Simulation summary

| formula | space group | theory | result |
|---|---|---|---|
| O9Sr3Ta2V | No. 164 | r²SCAN+U | theoretical smallest direct gap 1.22 eV; theoretical electronic band gap Eg with SOC included 0.91 eV |
| Ba5TeS4 | C2/m | r²SCAN+rVV10 | theoretical smallest direct gap 2.15 eV; theoretical electronic band gap Eg with SOC included 1.89 eV |
| AuF6Ir | No. 2 | r2SCAN | theoretical smallest direct gap 0.42 eV |
| C2ILaO6 | No. 15 | r2SCAN | theoretical smallest direct gap 3.39 eV; theoretical electronic band gap Eg with SOC included 3.21 eV |
| Cu2WSe4 | I-42m | r²SCAN+rVV10 | theoretical smallest direct gap 1.59 eV; theoretical electronic band gap Eg with SOC included 1.35 eV |
| C6H6Li2O6 | C2/m | r²SCAN+rVV10 | theoretical smallest direct gap 1.74 eV |
| As3Ga2In | No. 9 | r²SCAN+rVV10 | theoretical smallest direct gap 0.64 eV |
| beta-calcium chromite | - | r²SCAN+U | theoretical smallest direct gap 3.19 eV |
| Ba2S2SnTe2 | No. 11 | r²SCAN+rVV10 | theoretical smallest direct gap 1.30 eV; theoretical electronic band gap Eg with SOC included 0.90 eV |
| InAsF6 | R-3 | r2SCAN | theoretical smallest direct gap 4.17 eV |
| Mo2S6W | No. 187 | r²SCAN+rVV10 | theoretical smallest direct gap 1.60 eV; theoretical electronic band gap Eg with SOC included 1.04 eV |
| B2O6RbSb | No. 9 | r2SCAN | theoretical smallest direct gap 3.99 eV; theoretical electronic band gap Eg with SOC included 3.74 eV |